According to rev-vdW-DF2, the band of the Si-O stretch of O bonded to Si and Ta (mixed with the Ta-O stretch of O bonded to Si and Ta; one mode per cell) at the reacting site after the step Ta-O-H* + HfCl4 → Ta-O-HfCl3* + HCl (earlier: TaCl5 binds at O-H and loses Cl as HCl, then H2O replaces the grafted group's Cl with OH, releasing HCl (four times)) on alpha-cristobalite SiO2 (101) surface carrying 4.9 × 10¹⁴ single silanols/cm² (1.6 nm² cell) (remark: such values missed their lab check in r2SCAN+rVV10; the product may have lower forms) has a harmonic vibrational frequency of 1001 cm⁻¹.